First-principles data

Within DFT (LDA), O3-NaCrO2 [R-3m] (on the lattice of NaMoO2) is found to have a computed VBM–CBM gap of 0.00 eV.

YGa$_2$AlN$_4$ [Pm] was studied in HSE06@PBE, where its computed VBM–CBM gap equals 2.38 eV.